scotlandite (PbSO3) by DFT-LDA (remark: doubtful: it includes the strain energy of another functional's geometry) → formation energy -1.63 eV/atom; vs expt.: PbSO3 (phase not stated): formation enthalpy = -669.9 kJ/mol (298 K)